ScInSb2Te6, neutral In_Sb (site 1 of 2) in a sheet, 20-atom supercell, elemental reference states
functional: PET-OMAD-S (machine-learned potential)
formation energy E_f: -0.31 eV

AlB2-type TaB2 in P6/mmm, neutral Ta vacancy, 24-atom cell, B-rich
functional: SevenNet-0 (machine-learned potential)
formation energy E_f: -0.59 eV

InGaSb2 in P1, neutral V_Sb (next to 2 Ga and 2 In), 36-atom supercell, elemental reference states
functional: SevenNet-0 (machine-learned potential)
formation energy E_f: 1.52 eV

PtNiSi2 in Pmn21, neutral V_Pt, 32-atom supercell, elemental reference states
functional: DFT-PBE
formation energy E_f: 2.04 eV

Ga6PAs5 in P3m1, neutral As vacancy (site 2 of 5), 36-atom cell, from the pure elements
functional: DFT-r2SCAN
remark: doubtful: it includes the strain energy of another functional's geometry
formation energy E_f: 3.61 eV

GaAlAs2 in P3m1, neutral V_As (site 1 of 6), 48-atom supercell, elemental reference states
functional: DFT-PBEsol
formation energy E_f: 3.55 eV

NaLiNb2O6 in R3, neutral Na_Li, 40-atom supercell, elemental reference states
functional: DFT-PBEsol
formation energy E_f: 0.37 eV

TiRu2NbO8 in Cmmm, neutral H_i, 24-atom supercell, elemental reference states
functional: DFT-r2SCAN
formation energy E_f: -0.34 eV

GaAl5P3Sb3 in P1, neutral Al vacancy (site 4 of 5), 24-atom cell, from the pure elements
functional: PET-MAD-S 1.6 (machine-learned potential)
formation energy E_f: 2.24 eV

ZrSiC2 in P3m1, neutral Si-on-Zr antisite (site 3 of 3), 36-atom cell, from the pure elements
functional: MACE-MPA-0 (machine-learned potential)
formation energy E_f: -0.65 eV

IrPtGeSi in Pmc21, neutral V_Pt, 32-atom supercell, elemental reference states
functional: DFT-PBE
remark: doubtful: it includes the strain energy of another functional's geometry
formation energy E_f: 1.93 eV

WMo2Si6 in C222, neutral V_W, 36-atom supercell, elemental reference states
functional: PET-OMAD-S (machine-learned potential)
formation energy E_f: 2.68 eV